Q: What does r2SCAN give for the (001) surface of Y3PtGe2 (Pnma)?
A: The surface energy γ is 1.24 J m-2.

Q: What does G0W0@r²SCAN, before the exciton give for Rb2CdO2 (#60)?
A: The calculated G0W0 band gap without excitonic effects is 3.20 eV.

Q: What does r²SCAN+rVV10 give for a (114) slab of SnTe3 (#123)?
A: The work function Φ is 4.70 eV.

Q: What does RPBE give for a (011) slab of Sr3Ni4Cu2P6 (#71)?
A: The H adsorption energy (RPBE) is 0.02 eV, the S adsorption energy (RPBE) is -1.009 eV and the RPBE adsorption energy difference E_ads(H) − E_ads(S) is 1.03 eV.

Q: What does r²SCAN+rVV10 give for CuBe2GaTe4 (#82)?
A: The atomic volume is 24.5 A^3/atom.

Q: What does HSE06 give for K2CO3 (P21/c)?
A: The calculated E_g (direct) is 5.98 eV.

Task: estimate the r²SCAN+U result for Ca4Mn3SbO12 (#2).
Answer: K_0 176 GPa

Task: estimate the HSE06 result for Zn3Sn4VP16O48 (#3).
Answer: calculated VBM–CBM gap 3.60 eV

Task: estimate the r2SCAN result for Ca2Co3O8 (#12) (no spin).
Answer: density ρ 4.48 g cm⁻³, E_coh 4.95 eV per atom and total density of states (TDOS) at E_F 0.879 per eV per atom

Q: What does r²SCAN+rVV10 give for a (11-2) slab of Y5Ir2O12 (#12)?
A: The work function Φ is 4.60 eV.

Task: estimate the r2SCAN result for a (331) slab of ScRu2Sb (#225).
Answer: work function Φ 3.78 eV

Q: What does r²SCAN+rVV10 give for Ag2HgGeSeS3 (Pc)?
A: The density ρ is 5.89 g cm⁻³, the E_hull (compound itself excluded from the hull) is 18 meV atom⁻¹ and the E_coh is 3.15 eV per atom.

Q: What does RPBE give for tricopper silicide (#194)?
A: The H adsorption energy (RPBE) is -0.02 eV.

Q: What does r2SCAN give for SrAg2GeS4 (#23)?
A: The density ρ is 4.63 g cm⁻³, the E_hull (compound itself excluded from the hull) is -23 meV atom⁻¹ and the E_coh is 3.79 eV per atom.
In the lab, SrAg2GeS4 (tetragonal, I-42m) shows a density of 4.688 g/cm³ (calculated from X-ray cell).

Q: What does r2SCAN give for Mn4N3 (I4/mmm)?
A: The calculated VBM–CBM gap is 0.00 eV.

Task: estimate the r2SCAN result for Hg3Al2Se6 (#5).
Answer: E_form -0.61 eV per atom

Task: estimate the optB86b-vdW result for SiAsS (#52).
Answer: atomic volume 22.9 A^3/atom

Q: What does r²SCAN+rVV10 give for KMgP (#129)?
A: The K_0 is 35 GPa.

Task: estimate the r2SCAN result for Zr8C7 (Fm-3m).
Answer: E_form -0.96 eV per atom

Q: What does r2SCAN give for a (010) slab of Fe3Co7 (#12)?
A: The work function Φ is 4.83 eV.

Task: estimate the r2SCAN result for TaNb2O6 (#14).
Answer: K_0 237 GPa

Task: estimate the the study of adsorption in HSE06 (starting from r²SCAN's structures) result for a (112) slab of ZrIrAl5 (#123).
Answer: H adsorption energy (HSE06) -0.97 eV, S adsorption energy (HSE06) -2.255 eV and HSE06 adsorption energy of H relative to that of S 1.29 eV

Q: What does the study of a defect (r²SCAN, against HSE06's band edges) give for a lithium interstitial in Sr2Si5N8 (#31)?
A: The mid-gap defect formation energy in the most favourable chemical-potential limit is 1.21 eV and the formation energy of the interstitial with the Fermi level at midgap, referenced to the pure element is 0.53 eV.

Q: What does RPBE give for a (010) slab of Hf3CuSi3 (#12) (slab: large)?
A: The H adsorption energy (RPBE) is -0.926 eV.